{"compound": "tetragonal SrTiO3", "space_group": "I4/mcm", "system": "Ag on Ti's site, net spin 1 μB at charge 0 and 2 μB at charge -1", "method": "DD-r2SCAN", "remark": "one charge is never the lowest (negative U); depends on the cell's size; may include a distortion of the host itself; such values missed their lab check", "emission FWHM at 0 K for electron capture in charge state 0 [eV]": 0.60}
{"compound": "alpha-Al2O3", "space_group": "R-3c", "system": "interstitial Al, net spin 1 μB at charge 0 and 0 μB at charge -1, in a metastable form at charge 0", "method": "r²SCAN", "remark": "such values missed their lab check", "emission bandwidth at 0 K for hole capture by a center of charge -1 [eV]": 0.64}
{"compound": "bixbyite diindium trioxide", "system": "As_O center, overall spin moment 1 μB when the defect charge is +4, 0 μB when it is +3", "method": "HISS", "remark": "it has rearranged away from the named sites; one charge is never the lowest (negative U); the host also self-traps holes; such values missed their lab check", "emission bandwidth at 0 K for hole capture by a center of charge +3 [eV]": 0.41}
{"compound": "w-aluminium nitride", "system": "Ir_Al center, overall spin moment 0 μB when the defect charge is +2, 1 μB when it is +1", "method": "HISS", "remark": "such values missed their lab check", "emission FWHM at 0 K for electron capture in charge state +2 [eV]": 0.57, "emission bandwidth at 0 K for hole capture by a center of charge +1 [eV]": 0.54}
{"compound": "boron nitride", "space_group": "#216", "system": "B_N center, overall spin moment 1 μB when the defect charge is +1, 2 μB when it is 0", "method": "DD-r2SCAN", "remark": "the spin is unsure; such values missed their lab check", "emission FWHM at 0 K for electron capture in charge state +1 [eV]": 0.91, "emission bandwidth at 0 K for hole capture by a center of charge 0 [eV]": 0.51}
{"compound": "hafnium zirconate", "space_group": "#7", "system": "C_O center, O site, CN = 2 Hf + 2 Zr, ⟨d⟩ = 2.19 Å, M = 1 μB (q = -1) and 0 μB (q = -2)", "method": "HSE", "remark": "one charge is never the lowest (negative U); such values missed their lab check", "emission FWHM at 0 K for electron capture in charge state -1 [eV]": 0.51}
{"compound": "HfSiO4", "space_group": "I41/amd", "system": "Co on Hf's site, net spin 4 μB at charge -1 and 3 μB at charge -2", "method": "HSE", "remark": "such values missed their lab check", "emission FWHM at 0 K for electron capture in charge state -1 [eV]": 0.54, "emission bandwidth at 0 K for hole capture by a center of charge -2 [eV]": 0.52}
{"compound": "rutile germanium(IV) oxide", "space_group": "#136", "system": "Co_Ge center, overall spin moment 1 μB when the defect charge is 0, 0 μB when it is -1", "method": "DD-r2SCAN", "remark": "a lower electronic state was found; such values missed their lab check", "emission FWHM at 0 K for electron capture in charge state 0 [eV]": 0.57, "emission bandwidth at 0 K for hole capture by a center of charge -1 [eV]": 0.55}
{"compound": "zinc-blende GaAs", "space_group": "F-43m", "system": "Ga on As's site, net spin 0 μB at charge 0 and 1 μB at charge -1", "method": "HSE", "remark": "the spin is unsure; such values missed their lab check", "emission FWHM at 0 K for electron capture in charge state 0 [eV]": 0.22, "emission bandwidth at 0 K for hole capture by a center of charge -1 [eV]": 0.10}
{"compound": "beta-Ga2O3", "space_group": "C2/m", "system": "P on O's site, on the O site with 4 Ga neighbours at a mean 2.01 Å, net spin 0 μB at charge +5 and 1 μB at charge +4", "method": "DD-r2SCAN", "remark": "it has rearranged away from the named sites; the same atoms are lower as another defect; one charge is never the lowest (negative U); an unsure charge correction; the host also self-traps holes; such values missed their lab check", "emission bandwidth at 0 K for hole capture by a center of charge +4 [eV]": 0.55}
{"compound": "β-trisilicon tetranitride", "system": "O_i-P_Si, overall spin moment 1 μB when the defect charge is 0, 0 μB when it is -1", "method": "HSE", "remark": "it has rearranged away from the named sites; such values missed their lab check", "emission FWHM at 0 K for electron capture in charge state 0 [eV]": 0.67}
{"compound": "4H-carborundum", "system": "F_i-Cl_C, at a cubic (k) C lattice site, total spin moment 0 μB in the +2 charge state and 1 μB in the +1 charge state", "method": "HSE", "remark": "such values missed their lab check", "emission FWHM at 0 K for electron capture in charge state +2 [eV]": 0.27, "emission bandwidth at 0 K for hole capture by a center of charge +1 [eV]": 0.45}
{"compound": "C-type yttrium sesquioxide", "system": "Sb_Y center, 6-fold O-coordinated Y site, mean distance 2.28 Å, total magnetic moment 0 μB for q = +2 and 1 μB for q = +1", "method": "r²SCAN", "remark": "one charge is never the lowest (negative U); the host also self-traps holes; such values missed their lab check", "emission bandwidth at 0 K for hole capture by a center of charge +1 [eV]": 0.67}
{"compound": "monoclinic HfO2", "space_group": "P21/c", "system": "Sc on Hf's site next to interstitial Cu, net spin 1 μB at charge -1 and 0 μB at charge -2", "method": "HISS", "remark": "one charge is never the lowest (negative U); the host also self-traps holes; such values missed their lab check", "emission bandwidth at 0 K for hole capture by a center of charge -2 [eV]": 0.52}
{"compound": "hexagonal lanthanum sesquioxide", "system": "F_O center, 6-fold La-coordinated O site, mean distance 2.73 Å, total magnetic moment 0 μB for q = +1 and 1 μB for q = 0", "method": "DD-r2SCAN", "remark": "the host also self-traps holes; such values missed their lab check", "emission bandwidth at 0 K for hole capture by a center of charge 0 [eV]": 0.49}
{"compound": "diamond cubic elemental silicon", "space_group": "#227", "system": "O_i-S_Si, overall spin moment 0 μB when the defect charge is +2, 1 μB when it is +1", "method": "DD-r2SCAN", "remark": "such values missed their lab check", "emission FWHM at 0 K for electron capture in charge state +2 [eV]": 0.05}